With DFT (r2SCAN), we obtain for Ag3P11 (Cm, monoclinic) (remark: signs depend on the cell's orientation) a piezoelectric stress coefficient e31 of -0.18 C/m², a piezoelectric stress coefficient e32 of 0.05 C/m², a piezoelectric stress coefficient e33 of -0.06 C/m² and a piezoelectric stress coefficient e35 of 0.04 C/m².
Calculations on Mn6O7F5 (Cm, monoclinic) with r2SCAN+U and HSE06 (remark: signs depend on the cell's orientation) yield a piezoelectric stress coefficient e31 of 0.21 C/m², a piezoelectric stress coefficient e32 of 0.00 C/m², a piezoelectric stress coefficient e33 of 0.22 C/m² and a piezoelectric stress coefficient e35 of -0.12 C/m².